{"compound": "Ru2O5", "space_group": "C2/m", "method": "PET-OMat-S (machine-learned potential)", "K0 [GPa]": 113}
{"compound": "AgBSSe", "space_group": "I212121", "method": "r2SCAN+D4", "conduction-band effective mass [m0]": 0.36}